At the DFT-r2SCAN level, Zr$_{2}$VAu (P4/mmm) shows an EFG tensor eigenvalue V$_{zz}$ for Zr of 0.88 ×10²¹ V/m², a η of the EFG at Zr of 0.00, a size of the Zr NMR quadrupolar coupling C$_{Q}$ of 3.76 MHz, a position of the highest-frequency peak in the zirconium NQR spectrum of 1.13 MHz, an EFG tensor eigenvalue V$_{zz}$ for V of 3.50 ×10²¹ V/m² and a η of the EFG at V of 0.00. At the DFT-r2SCAN level, Os-189 Mossbauer data on PbOsF$_{6}$ (P$\bar{1}$) shows an isomer shift δ at the Os site referred to the iridium-189 source of 1.45 mm/s.